DFT results

At the r²SCAN+SOC level, an Ag dopant on a Si site in tetragonal diplatinum silicide in #139 (1 in 8) (remark: doubtful) shows an energy of substitution of 3.1 eV.
According to r²SCAN-L, a Cu dopant on a Fe site (16-fold site) in cubic intermetallic HfFe₅ in #216 (1 in 20) (remark: doubtful: it includes the strain energy of another functional's geometry) has an energy of substitution of 0.6 eV.
According to MACE-MPA-0 (machine-learned potential), Au substituting for Rh in RhPt3 in I4/mmm (1 in 8) has an energy of substitution of 0.5 eV.
According to HSE06, Ca substituting for In in zinc-blende InAs in F-43m (1 in 16) (remark: doubtful: it includes the strain energy of another functional's geometry) has an energy of substitution of 0.2 eV.